With r²SCAN+U, we obtain for Mg30ZnFeO32 (P4/mmm) (remark: the magnetic order is undecided) a total magnetic moment per atom of 0.06 μB per atom.

With r²SCAN+rVV10, we obtain for the neutral silver vacancy (V_Ag) in K4CuAgBi2 (C2/m) a M_tot(with vacancy) − M_tot(pristine) of 1 μB.

Calculations on NaRhSi (P4/nmm) with r²SCAN+rVV10 yield a ΔEf of -0.57 eV/atom.

Calculations on MgZrNi3ZnSb3 (Cm) with r²SCAN+rVV10 yield a volume per atom of 18.1 A^3/atom.

With r2SCAN, we obtain for Sm4IrTl (F-43m) a G of 27 GPa and an E-modulus of 72 GPa.

With r2SCAN, we obtain for a (101)-oriented surface of Ho16Ga31Sb (Cm) an E_surf of 1.01 J/m2.

Calculations on a (0001)-oriented surface of Zr15WO9N16 (R3) with r2SCAN (remark: may be polar) yield an E_surf of 1.77 J/m2.

With r2SCAN, we obtain for the hydrogen interstitial (H_i) in W7Tc5Zn2Si22 (P4/mmm) an interstitial hydrogen binding energy of -1.42 eV, an excess volume of the cell with one added H atom over the pristine cell of 3.7 Å^3 and a change in total magnetization of the cell upon insertion of one H atom of 0.00 μB.

Calculations on PbSm2ZrO7 (Pmm2) with r2SCAN yield a volume per atom of 14.0 A^3/atom.

Calculations on Ni5Au4Ga6 (I4/mmm) with r2SCAN yield a theoretical E_gap of 0.00 eV.

With BEEF-vdW, we obtain for NbCoGa5 (P4/mmm) a theoretical E_gap of 0.00 eV.

Calculations on Ni3As5 (Cmc2_1) with r2SCAN yield a D_calc of 7.23 g/cm3, a ΔE vs. competing phases of 13 meV/atom, a cohesive energy of 3.81 eV/atom and a total DOS at the Fermi energy of 0.33 per eV per atom.